First-principles data

Al2SiS [I-42d, no. 122]
functional: r2SCAN+D4
m_h* (harmonic average over directions): 0.594 m0

ordered Hf0.75Zr0.25Cl2 [Cm, no. 8]
functional: DFT (LDA)
remark: doubtful
m_h* (harmonic average over directions): 0.566 m0

Ca4SnGeTe6 [C2/m]
functional: vdW-DF2
remark: doubtful
m_h* (harmonic average over directions): 0.369 m0

Rb4ZnCdPbSn [Cm, no. 8]
functional: DFT-PBEsol
remark: doubtful: the gap is so narrow that the bands may be inverted
m_h* (harmonic average over directions): 0.858 m0